DFT results

TaTi3Si3Ge (Pmm2), V substituting for Ti (site 1 of 3), 1 in 12 by PBE → average DOS within approximately ±0.4 eV of the Fermi level 0.605 states/eV per atom
orthorhombic CHfSiTi (Pmn21) by PBEsol → average DOS within approximately ±0.4 eV of the Fermi level 0.383 states/eV per atom
cubic In3N4Y (Pm-3m) by rev-vdW-DF2 → average DOS within approximately ±0.4 eV of the Fermi level 0.259 states/eV per atom, energy relative to the composition-weighted average of YN and InN in their Fm-3m forms 22.71 meV/atom
W2MoSi6 (C2/m), neutral W vacancy, 27-atom cell by LDA → average DOS within approximately ±0.4 eV of the Fermi level 0.150 states/eV per atom
tetragonal CSi3 (P-4m2), neutral C-on-Si antisite defect (next to 2 C), +1.2% biaxial strain in the (001) plane, 32-atom supercell by WC → average DOS within approximately ±0.4 eV of the Fermi level 0.140 states/eV per atom
rhombohedral MoNbS4 (R3m) by vdW-DF-cx → average DOS within approximately ±0.4 eV of the Fermi level 0.361 states/eV per atom
rhombohedral IrSeTe (R3) by PBE (remark: doubtful) → average DOS within approximately ±0.4 eV of the Fermi level 0.653 states/eV per atom
NiRh3Cu2Al2 (Fmm2) by r²SCAN → average DOS within approximately ±0.4 eV of the Fermi level 0.768 states/eV per atom
milotaite (PdSbSe), neutral Pd-on-Se antisite defect, supercell size: 24 atoms by AM05 → average DOS within approximately ±0.4 eV of the Fermi level 0.418 states/eV per atom
cubic Hf3N4Zr (Pm-3m), S substituting for N (next to 4 Hf and 2 Zr), site fraction 1/16 by r²SCAN → average DOS within approximately ±0.4 eV of the Fermi level 0.299 states/eV per atom
tetragonal BiInN4Sc2 (P4/mmm), neutral Bi vacancy, supercell size: 32 atoms by PBEsol → average DOS within approximately ±0.4 eV of the Fermi level 0.134 states/eV per atom
Zr5CN4 (R-3m) by PBE → average DOS within approximately ±0.4 eV of the Fermi level 0.286 states/eV per atom